Calculated properties

| Formula | Symmetry | System | Functional | Remark | Transverse orbital magnetoresistance Δρ/ρ (averaged over three axes, with field times mean free path at 100 T nm) [%] | Transverse orbital magnetoresistance Δρ/ρ (averaged over three axes, with field times mean free path at 1000 T nm) [%] | Longitudinal orbital magnetoresistance Δρ/ρ (averaged over three axes, with field times mean free path at 100 T nm) [%] | Longitudinal orbital magnetoresistance Δρ/ρ (averaged over three axes, with field times mean free path at 1000 T nm) [%] |
|---|---|---|---|---|---|---|---|---|
| orthorhombic Sr3In11 | Immm, orthorhombic | structure optimized with r2SCAN, axes chosen so that c > b > a | r2SCAN + SOC + Boltzmann transport with a constant mean free path | not checked against measurements | 5.6 | 110 | 2.9 | 40 |